{"formula": "amorphous In-Zn oxide (In:Zn = 1:2)", "case": "Zn atom (bonded to 4 O; 3.81 Å from the defect) at an O vacancy (charge +2; the missing O was bonded to 2 In and 2 Zn; nearest metals Zn at 2.3 Å, Zn at 2.3 Å, In at 2.7 Å, In at 3.0 Å and Zn at 3.0 Å)", "xc": "DFT-r2SCAN", "remark": "not checked against measurements; a learned potential made the glass; without the cell's charged background, about 0.2 eV higher per unit of positive charge; with the core hole its sign may differ", "Zn 1s BE shift (initial state only) vs. mean Zn BE of the defect-free film [eV]": -0.14, "initial-state Zn 1s core-level binding energy shift relative to the same atom in the defect-free structure [eV]": -0.05}
{"formula": "amorphous indium gallium zinc oxide with an atomic ratio of In:Ga:Zn = 1:2:1", "case": "Zn atom (bonded to 4 O; 2.29 Å from the defect) at an O vacancy holding two H (charge +2; as one H on metal and a hydroxyl; the missing O was bonded to 2 Ga and 1 Zn; nearest metals Ga at 1.6 Å, Zn at 2.7 Å, Ga at 2.8 Å, Ga at 2.8 Å and Ga at 3.1 Å)", "xc": "DFT-r2SCAN", "remark": "not checked against measurements; a learned potential made the glass; without the cell's charged background, about 0.2 eV higher per unit of positive charge; with the core hole its sign may differ", "Zn 1s BE shift (initial state only) vs. mean Zn BE of the defect-free film [eV]": 0.40, "initial-state Zn 1s core-level binding energy shift relative to the same atom in the defect-free structure [eV]": 0.44}
{"formula": "amorphous indium gallium zinc oxide with an atomic ratio of In:Ga:Zn = 1:3:6", "case": "Zn atom (bonded to 5 O; to 4 O without the defect; 3.13 Å from the defect) at an O vacancy (charge +2; the missing O was bonded to 1 In and 3 Zn; nearest metals Zn at 2.2 Å, Zn at 2.2 Å, Zn at 2.3 Å, In at 2.4 Å and Zn at 3.0 Å)", "xc": "DFT-r2SCAN", "remark": "not checked against measurements; a learned potential made the glass; includes a lasting rearrangement of the glass; without the cell's charged background, about 0.2 eV higher per unit of positive charge; with the core hole its sign may differ", "Zn 1s BE shift (initial state only) vs. mean Zn BE of the defect-free film [eV]": -0.03, "initial-state Zn 1s core-level binding energy shift relative to the same atom in the defect-free structure [eV]": -0.17}
{"formula": "amorphous indium gallium zinc oxide with an atomic ratio of In:Ga:Zn = 2:3:1", "case": "Zn atom (bonded to 5 O; 2.32 Å from the defect) at interstitial H (charge +1; as a hydroxyl; nearest metals Zn at 2.3 Å, Zn at 2.4 Å, Ga at 2.4 Å, Ga at 2.5 Å and In at 3.0 Å)", "xc": "DFT-r2SCAN", "remark": "not checked against measurements; a learned potential made the glass; without the cell's charged background, about 0.2 eV higher per unit of positive charge; with the core hole its sign may differ", "Zn 1s BE shift (initial state only) vs. mean Zn BE of the defect-free film [eV]": 0.17, "initial-state Zn 1s core-level binding energy shift relative to the same atom in the defect-free structure [eV]": 0.16}
{"formula": "a-In-Zn-O (cation ratio In:Zn = 2:1)", "case": "Zn atom (bonded to 3 O; to 4 O without the defect; 2.40 Å from the defect) at an O vacancy with one H 2.8 Å away (charge -1; as H on metal; the missing O was bonded to 3 In; the metals nearest to the vacant site are In at 1.4 Å, Zn at 2.0 Å, Zn at 2.4 Å, In at 2.5 Å and Zn at 3.2 Å)", "xc": "DFT-r2SCAN", "remark": "not checked against measurements; a learned potential made the glass; the structure isn't a minimum in HSE06; it may ionize in a larger cell; metals trap two of the electrons, and in HSE06 such forms are almost never as stable as charge +1; without the cell's charged background, about 0.2 eV higher per unit of positive charge; with the core hole its sign may differ", "Zn 1s BE shift (initial state only) vs. mean Zn BE of the defect-free film [eV]": 1.02, "initial-state Zn 1s core-level binding energy shift relative to the same atom in the defect-free structure [eV]": 0.85}
{"formula": "a-Ga-Zn-O (cation ratio Ga:Zn = 1:5)", "case": "Zn atom (with a share of the trapped electrons; neighbours O at 1.97, 2.12 and 2.18 Å; nearest metal Zn at 2.46 Å; 1.78 Å from the defect) at an O vacancy holding one H (charge -1; as H on metal; the missing O was bonded to 4 Zn; nearest metals Zn at 1.6 Å, Zn at 1.8 Å, Zn at 2.1 Å, Zn at 2.3 Å and Zn at 3.1 Å)", "xc": "DFT-r2SCAN", "remark": "not checked against measurements; a learned potential made the glass; it may ionize in a larger cell; metals trap two of the electrons, and in HSE06 such forms are almost never as stable as charge +1; without the cell's charged background, about 0.2 eV higher per unit of positive charge; with the core hole its sign may differ", "Zn 1s BE shift (initial state only) vs. mean Zn BE of the defect-free film [eV]": 0.87, "initial-state Zn 1s core-level binding energy shift relative to the same atom in the defect-free structure [eV]": 0.46}
{"formula": "amorphous indium gallium zinc oxide with an atomic ratio of In:Ga:Zn = 5:1:3", "case": "Zn atom (bonded to 4 O; 2.81 Å from the defect) at an O vacancy (charge +2; the missing O was bonded to 2 In and 2 Zn; nearest metals In at 2.1 Å, Zn at 2.4 Å, In at 2.6 Å, Zn at 2.8 Å and Zn at 2.8 Å)", "xc": "DFT-r2SCAN", "remark": "not checked against measurements; a learned potential made the glass; includes a lasting rearrangement of the glass; without the cell's charged background, about 0.2 eV higher per unit of positive charge; with the core hole its sign may differ", "Zn 1s BE shift (initial state only) vs. mean Zn BE of the defect-free film [eV]": -0.22, "initial-state Zn 1s core-level binding energy shift relative to the same atom in the defect-free structure [eV]": -0.17}
{"formula": "a-Ga-Zn-O (cation ratio Ga:Zn = 1:1)", "case": "Zn atom (bonded to 4 O; 2.87 Å from the defect) at interstitial H (charge -1; as H on metal; nearest metals Ga at 1.5 Å, Zn at 2.1 Å, Ga at 2.7 Å, Zn at 2.9 Å and Ga at 3.1 Å)", "xc": "DFT-r2SCAN", "remark": "not checked against measurements; a learned potential made the glass; usually not the lowest form at this charge; includes a lasting rearrangement of the glass; without the cell's charged background, about 0.2 eV higher per unit of positive charge; with the core hole its sign may differ", "Zn 1s BE shift (initial state only) vs. mean Zn BE of the defect-free film [eV]": 0.05, "initial-state Zn 1s core-level binding energy shift relative to the same atom in the defect-free structure [eV]": 0.34}